First-principles data

Q: What does r2SCAN give for the La-Ir-Al compound LaIr2Al10 in Cmcm, No. 63?
A: The D(E_F) is 0.32 per eV per atom.